DFT (r2SCAN) run on C at the Σ9 (221)[1-10] symmetric tilt grain boundary in fcc Cu, interstitial, 1.3 solute atoms per nm² finished: minimum C-Cu internuclear distance = 1.98 Å, Bader charge of the C solute = -1.01 e, extra boundary-normal displacement of the grains compared with the clean boundary (positive = expansion) = 0.05 Å